We ran scalar-relativistic r2SCAN on the He + Pd system (two neutral atoms in free space) (lowest electronic state found, unrestricted calculation) and found that its ⟨S**2⟩ at r = 0.3 Å is 0.00, its ⟨S**2⟩ at r = 0.35 Å is 0.00, its ⟨S**2⟩ at r = 0.4 Å is 0.00, its ⟨S**2⟩ at r = 0.45 Å is 0.00, its ⟨S**2⟩ at r = 0.5 Å is 0.00 and its ⟨S**2⟩ at r = 0.6 Å is 0.00.
When the Zn + Rh system (two neutral atoms in free space) (lowest electronic state found, unrestricted calculation) is calculated with scalar-relativistic r2SCAN, the ⟨S**2⟩ at r = 0.7 Å is 0.76, the ⟨S**2⟩ at r = 0.8 Å is 0.76, the ⟨S**2⟩ at r = 0.9 Å is 0.76, the ⟨S**2⟩ at r = 1 Å is 0.77, the ⟨S**2⟩ at r = 1.1 Å is 0.76 and the ⟨S**2⟩ at r = 1.2 Å is 0.76.
We ran scalar-relativistic r2SCAN on an isolated pair of neutral Be and Ni atoms (lowest electronic state found, spin-unrestricted) and found that its ⟨S**2⟩ at r = 1.4 Å is 0.00, its ⟨S**2⟩ at r = 1.5 Å is 0.00 and its ⟨S**2⟩ at r = 1.6 Å is 0.00.
When the K + Kr system (two neutral atoms in free space) (lowest electronic state found, unrestricted calculation) is calculated with scalar-relativistic r2SCAN, the ⟨S**2⟩ at r = 2 Å is 0.75, the ⟨S**2⟩ at r = 2.2 Å is 0.75, the ⟨S**2⟩ at r = 2.4 Å is 0.75, the ⟨S**2⟩ at r = 2.6 Å is 0.75, the ⟨S**2⟩ at r = 2.8 Å is 0.75 and the ⟨S**2⟩ at r = 3 Å is 0.75.
When the Na + Cs system (two neutral atoms in free space) (lowest electronic state found, unrestricted calculation) is calculated with scalar-relativistic r2SCAN, the ⟨S**2⟩ at r = 0.2 Å is 0.00, the ⟨S**2⟩ at r = 0.25 Å is 0.00, the ⟨S**2⟩ at r = 0.3 Å is 0.00, the ⟨S**2⟩ at r = 0.4 Å is 2.01, the ⟨S**2⟩ at r = 0.45 Å is 6.01 and the ⟨S**2⟩ at r = 0.5 Å is 6.02.
We ran scalar-relativistic r2SCAN on the Ne + Cd system (two neutral atoms in free space) (lowest electronic state found, unrestricted calculation) and found that its ⟨S**2⟩ at r = 3 Å is 0.00.
We ran scalar-relativistic r2SCAN on an isolated pair of neutral Cr and Ba atoms (lowest electronic state found, spin-unrestricted) and found that its ⟨S**2⟩ at r = 2.2 Å is 6.54, its ⟨S**2⟩ at r = 2.4 Å is 6.79, its ⟨S**2⟩ at r = 2.6 Å is 6.98 and its ⟨S**2⟩ at r = 2.8 Å is 12.04.
When an isolated pair of neutral H and In atoms (lowest electronic state found, spin-unrestricted) is calculated with scalar-relativistic r2SCAN, the ⟨S**2⟩ at r = 0.25 Å is 2.00, the ⟨S**2⟩ at r = 0.3 Å is 2.00, the ⟨S**2⟩ at r = 0.35 Å is 2.00, the ⟨S**2⟩ at r = 0.4 Å is 2.00, the ⟨S**2⟩ at r = 0.45 Å is 2.00 and the ⟨S**2⟩ at r = 0.5 Å is 2.00.
When the Ta + Tl system (two neutral atoms in free space) (lowest electronic state found, unrestricted calculation) is calculated with scalar-relativistic r2SCAN, the ⟨S**2⟩ at r = 0.45 Å is 0.00, the ⟨S**2⟩ at r = 0.5 Å is 2.01, the ⟨S**2⟩ at r = 0.6 Å is 2.01, the ⟨S**2⟩ at r = 0.7 Å is 2.05, the ⟨S**2⟩ at r = 0.8 Å is 2.16 and the ⟨S**2⟩ at r = 0.9 Å is 2.26.
When the Li + Mo system (two neutral atoms in free space) (lowest electronic state found, unrestricted calculation) is calculated with scalar-relativistic r2SCAN, the ⟨S**2⟩ at r = 1.4 Å is 3.75, the ⟨S**2⟩ at r = 1.5 Å is 8.76, the ⟨S**2⟩ at r = 1.6 Å is 8.77, the ⟨S**2⟩ at r = 1.8 Å is 8.91, the ⟨S**2⟩ at r = 2 Å is 8.91 and the ⟨S**2⟩ at r = 2.2 Å is 8.93.
When an isolated pair of neutral Rb and I atoms (lowest electronic state found, spin-unrestricted) is calculated with scalar-relativistic r2SCAN, the ⟨S**2⟩ at r = 1.3 Å is 2.00, the ⟨S**2⟩ at r = 1.4 Å is 2.00, the ⟨S**2⟩ at r = 1.5 Å is 0.00, the ⟨S**2⟩ at r = 1.6 Å is 0.00, the ⟨S**2⟩ at r = 1.8 Å is 0.00 and the ⟨S**2⟩ at r = 2 Å is 0.00.
When the Cd + In system (two neutral atoms in free space) (lowest electronic state found, unrestricted calculation) is calculated with scalar-relativistic r2SCAN, the ⟨S**2⟩ at r = 2.4 Å is 0.76, the ⟨S**2⟩ at r = 2.6 Å is 0.76 and the ⟨S**2⟩ at r = 2.8 Å is 0.76.
We ran scalar-relativistic r2SCAN on an isolated pair of neutral Ga and Kr atoms (lowest electronic state found, spin-unrestricted) and found that its ⟨S**2⟩ at r = 0.25 Å is 0.75, its ⟨S**2⟩ at r = 0.3 Å is 0.75, its ⟨S**2⟩ at r = 0.35 Å is 0.75, its ⟨S**2⟩ at r = 0.4 Å is 0.75, its ⟨S**2⟩ at r = 0.45 Å is 0.75 and its ⟨S**2⟩ at r = 0.5 Å is 0.75.
When the Sr + I system (two neutral atoms in free space) (lowest electronic state found, unrestricted calculation) is calculated with scalar-relativistic r2SCAN, the ⟨S**2⟩ at r = 0.35 Å is 3.76, the ⟨S**2⟩ at r = 0.4 Å is 0.75, the ⟨S**2⟩ at r = 0.45 Å is 0.75, the ⟨S**2⟩ at r = 0.5 Å is 8.76, the ⟨S**2⟩ at r = 0.6 Å is 0.76 and the ⟨S**2⟩ at r = 0.7 Å is 0.75.
We ran scalar-relativistic r2SCAN on the Zr + Ta system (two neutral atoms in free space) (lowest electronic state found, unrestricted calculation) and found that its ⟨S**2⟩ at r = 0.8 Å is 0.75, its ⟨S**2⟩ at r = 0.9 Å is 0.75, its ⟨S**2⟩ at r = 1 Å is 0.75, its ⟨S**2⟩ at r = 1.1 Å is 0.75, its ⟨S**2⟩ at r = 1.2 Å is 0.75 and its ⟨S**2⟩ at r = 1.3 Å is 0.75.
We ran scalar-relativistic r2SCAN on the B + Sb system (two neutral atoms in free space) (lowest electronic state found, unrestricted calculation) and found that its ⟨S**2⟩ at r = 0.9 Å is 0.00, its ⟨S**2⟩ at r = 1 Å is 0.00, its ⟨S**2⟩ at r = 1.1 Å is 0.00, its ⟨S**2⟩ at r = 1.2 Å is 0.00, its ⟨S**2⟩ at r = 1.3 Å is 0.00 and its ⟨S**2⟩ at r = 1.4 Å is 0.00.
When an isolated pair of neutral C and Ba atoms (lowest electronic state found, spin-unrestricted) is calculated with scalar-relativistic r2SCAN, the ⟨S**2⟩ at r = 0.45 Å is 0.00, the ⟨S**2⟩ at r = 0.5 Å is 0.06, the ⟨S**2⟩ at r = 0.6 Å is 2.00, the ⟨S**2⟩ at r = 0.7 Å is 0.00, the ⟨S**2⟩ at r = 0.8 Å is 0.00 and the ⟨S**2⟩ at r = 0.9 Å is 0.00.
We ran scalar-relativistic r2SCAN on an isolated pair of neutral Mg and K atoms (lowest electronic state found, spin-unrestricted) and found that its ⟨S**2⟩ at r = 1.5 Å is 0.79, its ⟨S**2⟩ at r = 1.6 Å is 0.79, its ⟨S**2⟩ at r = 1.8 Å is 0.79, its ⟨S**2⟩ at r = 2 Å is 0.79, its ⟨S**2⟩ at r = 2.2 Å is 0.78 and its ⟨S**2⟩ at r = 2.4 Å is 0.78.
We ran scalar-relativistic r2SCAN on the Al + W system (two neutral atoms in free space) (lowest electronic state found, unrestricted calculation) and found that its ⟨S**2⟩ at r = 0.6 Å is 0.81, its ⟨S**2⟩ at r = 0.7 Å is 0.78, its ⟨S**2⟩ at r = 0.8 Å is 0.87, its ⟨S**2⟩ at r = 0.9 Å is 0.77, its ⟨S**2⟩ at r = 1 Å is 0.77 and its ⟨S**2⟩ at r = 1.1 Å is 3.77.
We ran scalar-relativistic r2SCAN on the H + Rb system (two neutral atoms in free space) (lowest electronic state found, unrestricted calculation) and found that its ⟨S**2⟩ at r = 0.6 Å is 0.00, its ⟨S**2⟩ at r = 0.7 Å is 2.00, its ⟨S**2⟩ at r = 0.8 Å is 2.00, its ⟨S**2⟩ at r = 0.9 Å is 2.00, its ⟨S**2⟩ at r = 1 Å is 0.66 and its ⟨S**2⟩ at r = 1.1 Å is 0.00.
We ran scalar-relativistic r2SCAN on the Li + Ca system (two neutral atoms in free space) (lowest electronic state found, unrestricted calculation) and found that its ⟨S**2⟩ at r = 0.3 Å is 3.75, its ⟨S**2⟩ at r = 0.35 Å is 3.75, its ⟨S**2⟩ at r = 0.4 Å is 3.75, its ⟨S**2⟩ at r = 0.45 Å is 3.75, its ⟨S**2⟩ at r = 0.5 Å is 3.75 and its ⟨S**2⟩ at r = 0.6 Å is 3.75.
When the Sn + Bi system (two neutral atoms in free space) (lowest electronic state found, unrestricted calculation) is calculated with scalar-relativistic r2SCAN, the ⟨S**2⟩ at r = 1.5 Å is 0.76, the ⟨S**2⟩ at r = 1.6 Å is 0.76, the ⟨S**2⟩ at r = 1.8 Å is 0.76, the ⟨S**2⟩ at r = 2 Å is 0.76, the ⟨S**2⟩ at r = 2.2 Å is 0.76 and the ⟨S**2⟩ at r = 2.4 Å is 0.76.
When an isolated pair of neutral W and Re atoms (lowest electronic state found, spin-unrestricted) is calculated with scalar-relativistic r2SCAN, the ⟨S**2⟩ at r = 0.45 Å is 0.75, the ⟨S**2⟩ at r = 0.5 Å is 0.75, the ⟨S**2⟩ at r = 0.6 Å is 1.76, the ⟨S**2⟩ at r = 0.7 Å is 3.75, the ⟨S**2⟩ at r = 0.8 Å is 3.76 and the ⟨S**2⟩ at r = 0.9 Å is 1.39.
When the Xe + Ba system (two neutral atoms in free space) (lowest electronic state found, unrestricted calculation) is calculated with scalar-relativistic r2SCAN, the ⟨S**2⟩ at r = 2.4 Å is 0.00, the ⟨S**2⟩ at r = 2.6 Å is 0.00, the ⟨S**2⟩ at r = 2.8 Å is 0.00, the ⟨S**2⟩ at r = 3 Å is 0.00, the ⟨S**2⟩ at r = 3.25 Å is 0.00 and the ⟨S**2⟩ at r = 3.5 Å is 0.00.